HfO₄Zr [Pc], Hf-site vacancy adjacent to W at the Hf position, polar orthorhombic phase, Hf and Zr in alternate (001) planes, charge -3, spin 1/2, about C1 symmetry, nucleus: W with 7 O at 1.82 to 2.32 Å, part of the defect and with the most spin by DFT-HSE06 → integrated spin magnetization in the atom's Voronoi volume 0.741 electrons, spin-up minus spin-down s occupation in the atom's PAW sphere 0.040 electrons, p-orbital spin population in the atom's PAW sphere 0.003 electrons, d-projected spin magnetization within the atom's PAW sphere 0.723 electrons
zinc-blende GeSi, W at an interstitial site, an ordered alloy, charge +1, spin 1/2, about C3v symmetry, nucleus: Si with 4 Ge at 2.39 to 2.40 Å, 4.62 Å from the atom with the most spin, mean of 3 alike by r2SCAN on HSE06 geometries (remark: sensitive to the k-mesh) → integrated spin magnetization in the atom's Voronoi volume 0.003 electrons